DFT results

compound & case & theory & remark & nearest-neighbor S-Si distance (charge state -2) [Å] & magnitude of the S displacement from its lattice site for defect charge -2 [Å] & nearest-neighbor S-Si distance (charge state -3) [Å] & magnitude of the S displacement from its lattice site for defect charge -3 [Å] \\
\hline
α-Si3N4 & S-for-N substitution (S_{N}), on the 6c site with 3 Si neighbours at a mean 1.73 Å & r2SCAN & this charge state isn't settled & 2.13 & 1.81 & 2.25 & 1.94 \\